Computed values

Compound; Symmetry; Method; Result
PtAu2Sn4; C2/m, no. 12; r2SCAN meta-GGA; ΔEf -0.26 eV atom⁻¹
Ta3ZnN; Cmcm, no. 63; r2SCAN meta-GGA; ΔEf -0.62 eV atom⁻¹
Ba7In(BO3)6; R-3; r2SCAN meta-GGA; V/N 15.1 Å3/atom
Ba3Lu2Zn5O11; F-43m, no. 216; r2SCAN meta-GGA; calculated E_gap 2.72 eV
Cs3MoF8; Cmc21, no. 36; r2SCAN+U; "main component Vzz of the EFG tensor at Mo 21.1 ×10²¹ V/m²; EFG asymmetry parameter η at the Mo site 0.03; unsigned quadrupole coupling constant (QCC) of Mo 11.2 MHz; highest Mo NQR frequency 3.37 MHz"
C20H18N2O2S2; P-1, no. 2; r2SCAN+rVV10; "main component Vzz of the EFG tensor at O -15.8 ×10²¹ V/m²; EFG asymmetry parameter η at the O site 0.04; unsigned quadrupole coupling constant (QCC) of O 9.75 MHz; highest O NQR frequency 2.92 MHz; main component Vzz of the EFG tensor at N -6.65 ×10²¹ V/m²; EFG asymmetry parameter η at the N site 0.43"
Sc5CoRh2; Pbam, no. 55; r2SCAN meta-GGA; ΔEf -0.59 eV atom⁻¹
LaPd2PtSi; I4mm, no. 107; r2SCAN meta-GGA; N(EF) 0.52 per eV per atom